Simulation summary

AuAsO4 in Cc was studied in HSE06 hybrid DFT, where its theoretical monolayer band gap equals 3.64 eV.

Mg2CdCl6 in C2/m was studied in HSE06 hybrid DFT, where its theoretical monolayer band gap equals 5.99 eV.

RhGeS3 in C2/m was studied in HSE06 hybrid DFT, where its theoretical monolayer band gap equals 1.38 eV.

Within r2SCAN+rVV10, ScSb3Te6 in R-3m is found to have a theoretical monolayer band gap of 0.85 eV, a theoretical minimum direct band gap of the monolayer of 1.08 eV and a theoretical monolayer band gap with spin-orbit coupling of 0.80 eV.

lithium hexahydroxoplatinate(IV) in P-3 was studied in HSE06 hybrid DFT, where its theoretical monolayer band gap equals 4.98 eV.

PaSe2S in P21/m was studied in r2SCAN+rVV10, where its theoretical monolayer band gap equals 0.00 eV.

C22H18CuEr2N2O18 in P-1 was studied in r2SCAN+rVV10 (remark: 4f levels left out), where its theoretical monolayer band gap equals 1.98 eV and its theoretical smallest monolayer direct gap within a single spin channel equals 2.23 eV.

Within HSE06 hybrid DFT, ZrGeTeSe3 in Cmc21 is found to have a theoretical monolayer band gap of 1.55 eV.

Within r2SCAN+rVV10, magnesium molybdate in C2/c is found to have a theoretical monolayer band gap of 3.70 eV.

Mn(PF6)2 in P-1 was studied in HSE06 hybrid DFT, where its theoretical monolayer band gap equals 7.37 eV.

Mn2CrSe6 in C2/m was studied in r2SCAN+rVV10, where its theoretical monolayer band gap equals 0.00 eV.

Within HSE06 hybrid DFT, aluminum monoselenide in R3m is found to have a theoretical monolayer band gap of 2.68 eV.

Within HSE06 hybrid DFT, AsO2 in Pnma is found to have a theoretical monolayer band gap of 5.69 eV.

GaSnIBr4 in C2/m was studied in HSE06 hybrid DFT, where its theoretical monolayer band gap equals 3.39 eV.

Within r2SCAN+rVV10, ordered Ge0.5Si0.5F3 in Fmmm is found to have a theoretical monolayer band gap of 4.93 eV and a theoretical minimum direct band gap of the monolayer of 5.31 eV.

ZnSn2F6 in C2/m was studied in HSE06 hybrid DFT, where its theoretical monolayer band gap equals 4.61 eV.

Within r2SCAN+rVV10, YbSiTe3 in R-3 is found to have a theoretical monolayer band gap of 0.00 eV.

Within HSE06 hybrid DFT, FeSO3·3H2O in P21/c is found to have a theoretical monolayer band gap of 4.00 eV.

Within r2SCAN+rVV10, Sn2SeI2 in R-3m is found to have a theoretical monolayer band gap of 1.19 eV and a theoretical monolayer band gap with spin-orbit coupling of 1.06 eV.

cadmium hypophosphite in C2/c was studied in r2SCAN+rVV10, where its theoretical monolayer band gap equals 5.26 eV and its theoretical minimum direct band gap of the monolayer equals 5.43 eV.

Within HSE06 hybrid DFT, NpH2Br in R-3m is found to have a theoretical monolayer band gap of 2.68 eV.

Within HSE06 hybrid DFT, lithium hydroxide in P4/nmm is found to have a theoretical monolayer band gap of 5.46 eV.

GdSI in Pmmn was studied in HSE06 hybrid DFT, where its theoretical monolayer band gap equals 3.78 eV.

LuSeAt in Pmmn was studied in HSE06 hybrid DFT, where its theoretical monolayer band gap equals 2.92 eV.

TlAgTeO3 in Iba2 was studied in HSE06 hybrid DFT, where its theoretical monolayer band gap equals 3.72 eV.

CuTaPS5 in P-1 was studied in HSE06 hybrid DFT, where its theoretical monolayer band gap equals 1.42 eV.

Within HSE06 hybrid DFT, C11H16Cu3N6OS3 in P-1 is found to have a theoretical monolayer band gap of 1.82 eV.

C14H10CdN6S2 in P-1 was studied in r2SCAN+rVV10, where its theoretical monolayer band gap equals 2.17 eV and its theoretical minimum direct band gap of the monolayer equals 2.21 eV.

Within HSE06 hybrid DFT, Dy2Te5O13 in P-1 (remark: 4f levels left out) is found to have a theoretical monolayer band gap of 4.33 eV.

Within r2SCAN+rVV10, Sr2CaN in Immm is found to have a theoretical monolayer band gap of 0.00 eV.

Within HSE06 hybrid DFT, ordered Cd0.75Zn0.25Br2 in R-3m is found to have a theoretical monolayer band gap of 4.61 eV.

Within HSE06 hybrid DFT, C4H3Cl4O4Rb in P-1 is found to have a theoretical monolayer band gap of 5.95 eV.